Within DFT-PBE, B2 YZn (Pm-3m) (at 2 GPa) is found to have an electronic DOS in a window of about ±0.2 eV centered on the Fermi energy of 1.132 states/eV per atom, an average band velocity magnitude at E$_{F}$ of 2.976 10⁵ m/s, a polarization-averaged intraband plasma energy of 4.162 eV and a direction-averaged ρλ of 10.34 10⁻¹⁶ Ω m².
MnP-type PdGe (Pnma) was studied in DFT-PBEsol, where its electronic DOS in a window of about ±0.2 eV centered on the Fermi energy equals 0.255 states/eV per atom.
Within DFT (r2SCAN), monoclinic CoPtPd$_{2}$Si$_{4}$ (Pm, no. 6) is found to have an electronic DOS in a window of about ±0.2 eV centered on the Fermi energy of 0.246 states/eV per atom.
Within vdW-DF, triclinic HfMoPt$_{8}$ (P$\bar{1}$, no. 2) (+1.2% strain applied along the [001] axis) is found to have an electronic DOS in a window of about ±0.2 eV centered on the Fermi energy of 1.089 states/eV per atom, a strain energy per atom of 1.423 meV atom⁻¹ and a uniaxial stress (tension positive) of 2.304 GPa.
trigonal NbWS$_{2}$Te$_{2}$ (P3m1, no. 156) (+2.4% uniaxial deformation along [1$\bar{1}$00], cell otherwise fixed) was studied in PBE+D3(BJ), where its electronic DOS in a window of about ±0.2 eV centered on the Fermi energy equals 0.636 states/eV per atom, its strain energy per atom equals 5.412 meV atom⁻¹ and its uniaxial stress (tension positive) equals 3.549 GPa.
Within DFT-PBEsol, monoclinic indium antimonide (C2/m, no. 12) is found to have an electronic DOS in a window of about ±0.2 eV centered on the Fermi energy of 0.513 states/eV per atom and an average band velocity magnitude at E$_{F}$ of 11.54 10⁵ m/s.
Within LAK, monoclinic Fe$_{2}$CoCu (P2/m, no. 10) (+3.6% (001) biaxial strain, out-of-plane dimension fixed) is found to have an electronic DOS in a window of about ±0.2 eV centered on the Fermi energy of 0.656 states/eV per atom, an average band velocity magnitude at E$_{F}$ of 3.765 10⁵ m/s, a spin polarisation near the Fermi level of -61.50 % and a maximum local spin moment of 3.063 Bohr magnetons.
Within DFT (r2SCAN), HfZrVN3 (P3m1) (+4.5% shear strain between [11-20] and [0001]) (remark: doubtful) is found to have an electronic DOS in a window of about ±0.2 eV centered on the Fermi energy of 0.495 states/eV per atom, a strain energy per atom of 13.07 meV atom⁻¹ and a shear stress of 8.606 GPa.
Within rev-vdW-DF2, hexagonal ordered Ti$_{0.5}$Zr$_{0.5}$S$_{2}$ (P$\bar{6}$m2, no. 187) (remark: doubtful) is found to have an electronic DOS in a window of about ±0.2 eV centered on the Fermi energy of 0.297 states/eV per atom.
delta-titanium nitride (+3% (001) biaxial strain, out-of-plane dimension fixed) was studied in DFT (LDA), where its electronic DOS in a window of about ±0.2 eV centered on the Fermi energy equals 0.422 states/eV per atom, its average band velocity magnitude at E$_{F}$ equals 7.033 10⁵ m/s, its strain energy per atom equals 38.68 meV atom⁻¹ and its ⟨σ$_{∥}$⟩ (tension positive) equals 20.58 GPa.
Within DFT (r2SCAN), monoclinic ordered NiSi$_{0.25}$Ge$_{0.75}$ (Pm, no. 6) is found to have an electronic DOS in a window of about ±0.2 eV centered on the Fermi energy of 0.275 states/eV per atom.
Ag5NiSn2 (Pmm2) was studied in DFT (LDA), where its electronic DOS in a window of about ±0.2 eV centered on the Fermi energy equals 0.333 states/eV per atom.
Within DFT-PBE, monoclinic MnFe$_{2}$CoB$_{2}$ (Cm, no. 8) (+1.6% (001) biaxial strain, out-of-plane dimension fixed) is found to have an electronic DOS in a window of about ±0.2 eV centered on the Fermi energy of 0.804 states/eV per atom, a spin polarisation near the Fermi level of -16.85 %, a maximum local spin moment of 2.020 Bohr magnetons, a strain energy per atom of 8.157 meV atom⁻¹ and a ⟨σ$_{∥}$⟩ (tension positive) of 8.633 GPa.
cubic ZrMn$_{2}$ (Fd$\bar{3}$m, no. 227) (at the lattice parameters of ZrZn$_{2}$) was studied in LDA (VWN), where its electronic DOS in a window of about ±0.2 eV centered on the Fermi energy equals 1.293 states/eV per atom, its spin polarisation near the Fermi level equals 51.16 % and its maximum local spin moment equals 1.221 Bohr magnetons.
tetragonal Mn$_{2}$Cu$_{3}$Ni$_{3}$ (P4mm, no. 99) (at the lattice parameters of Mn$_{2}$Pt$_{3}$Ni$_{3}$) was studied in DFT-PBEsol (remark: doubtful), where its electronic DOS in a window of about ±0.2 eV centered on the Fermi energy equals 0.359 states/eV per atom and its spin polarisation near the Fermi level equals 20.10 %.
trigonal B$_{3}$N$_{2}$P (P3m1, no. 156) was studied in DFT (LDA), where its electronic DOS in a window of about ±0.2 eV centered on the Fermi energy equals 0.055 states/eV per atom.